Calculated properties

α-Al2O3 [#167], Va(Al), charge -3; r2SCAN meta-GGA; QTAIM charge of a single Al atom 0.0 Å away from the defect centre: 2.51 e; mean Bader charge on 6 O atoms at 1.9 Å from the defect centre: -1.67 e; QTAIM charge of a single Al atom 3.5 Å away from the defect centre: 2.51 e; mean Bader charge on 6 O atoms at 3.7 Å from the defect centre: -1.65 e; mean Bader charge on 2 Al atoms at 4.4 Å from the defect centre: 2.51 e
bare RuAl(110), surface Al atom (bonded to 6 Ru and 4 Al, and to Cl of the adsorbate; level with the adsorbate-free surface's top heavy atom) beside adsorbed atomic Cl, coverage 1.00 per nm²; r2SCAN on r2SCAN+rVV10 geometries; ground-state Bader charge of Al: 1.88 e; net Bader charge of the core-ionized aluminum atom, core-hole charge included: 0.55 e